NiSbZr [Pnma, no. 62] by DFT (r2SCAN) (remark: metallic, and in good metals electrons carry most of the heat) -> K/G 2.46, P-wave velocity VP 5.15 km s⁻¹, shear wave velocity 2.64 km s⁻¹, average acoustic velocity 2.96 km s⁻¹, Debye characteristic temperature 338 K, minimal lattice thermal conductivity (k_min) 0.85 W/(m·K)
AgO8S2Sb [R-3, no. 148] by r2SCAN+SOC -> valence-band spin-splitting energy 0.00 meV, linear-in-k valence-band spin-splitting parameter 0.00 eV Å, spin-splitting energy ΔE (CB) 0.00 meV, spin-splitting coefficient αCB 0.00 eV Å